Q: What does PBEsol give for Al_i⁰ in Al2Ga3In2Sb7 (Imm2, No. 44) (28-atom cell) (remark: doubtful)?
A: The net spin moment of the cell is 0.100 μB and the largest spin moment on one atom is 0.019 μB.

Q: What does SOGGA give for AlCo2Zr2 (100) (P4/mbm, No. 127) (3.4 Å film)?
A: The density of states within about 0.2 eV of the Fermi level is 0.643 states/eV per atom.

Q: What does OFR2 give for Au6CdMg9 (P-31m, No. 162) (far pair)?
A: The density of states within about 0.4 eV of the Fermi level is 0.325 states/eV per atom.

Q: What does mBEEF give for Vac_Zr⁰ in Zn3Zr2Sc (P4/mmm, No. 123) (24-atom cell, from the pure elements) (remark: doubtful: it includes the strain energy of another functional's geometry)?
A: The formation energy is 2.19 eV.